According to HSE06 on r2SCAN geometries, an O atom (bonded to 2 In and 2 Zn at 1.97 to 2.34 Å) in low-density non-crystalline InGaZnO₄ (mass density 4.75 g/cm³) (quenched, defect-free, sample ID 3) (remark: such values missed their lab check; a learned potential made the glass) has a ¹⁷O NMR quadrupolar coupling parameter C_Q of -3.05 MHz.
At the PBEsol on HSE06 geometries level, the Ptᵢ defect in α-quartz SiO₂ (charge -1, spin 1/2, about C1 symmetry, nucleus: O with 2 Si at 1.60 to 1.63 Å, 3.17 Å from the atom with the most spin) (remark: this charge is never the stable one) shows an isotropic ¹⁷O HFCC of -11.9 MHz, a uniaxial hyperfine constant b of the oxygen-17 nucleus (A∥ = a + 2b) of -2.00 MHz, a ¹⁷O CQ of -5.30 MHz and a Voronoi spin population of the atom of 0.019 electrons.